{"formula": "Mg₆TiO₈", "sg": "Fm-3m, #225", "case": "temperature: 300, mass of: Mg, mass: 87.6", "xc": "Boltzmann equation in r2SCAN, with Mg's mass set to 87.6", "κ_l,avg (300 K, BTE, r2SCAN, mass of one element modified) [W m-1 K-1]": 8.62, "largest eigenvalue of κ_lat (r2SCAN, phonon BTE, T = 300 K, one element's mass altered) [W m-1 K-1]": 8.62, "minimum over directions of the lattice thermal conductivity κ_l at room temperature from r2SCAN Boltzmann transport with mass substitution on one element [W m-1 K-1]": 8.62, "ratio of maximum to minimum directional lattice thermal conductivity at room temperature from the Boltzmann transport equation with r2SCAN and an altered atomic mass for one element": 1.00, "isotopically pure average lattice thermal conductivity at room temperature (r2SCAN, BTE, one element's mass changed) [W m-1 K-1]": 8.95, "mean fractional linewidth ⟨Γ/ω⟩ at room temperature from the phonon BTE (r2SCAN, one element assigned a different mass) [%]": 2.28}
{"formula": "Cr₂F₅ (dichromium pentafluoride)", "sg": "C2/c, #15", "case": "temperature: 300, mass of: F, mass: 1.0", "xc": "Boltzmann equation in r2SCAN, with F's mass set to 1", "remark": "without scattering by spins", "κ_l,avg (300 K, BTE, r2SCAN, mass of one element modified) [W m-1 K-1]": 19.71, "largest eigenvalue of κ_lat (r2SCAN, phonon BTE, T = 300 K, one element's mass altered) [W m-1 K-1]": 27.21, "minimum over directions of the lattice thermal conductivity κ_l at room temperature from r2SCAN Boltzmann transport with mass substitution on one element [W m-1 K-1]": 7.69, "ratio of maximum to minimum directional lattice thermal conductivity at room temperature from the Boltzmann transport equation with r2SCAN and an altered atomic mass for one element": 3.54, "isotopically pure average lattice thermal conductivity at room temperature (r2SCAN, BTE, one element's mass changed) [W m-1 K-1]": 20.01, "r2SCAN phonon thermal conductivity in the a direction at room temperature from Boltzmann transport theory with one element's mass artificially altered [W m-1 K-1]": 7.80}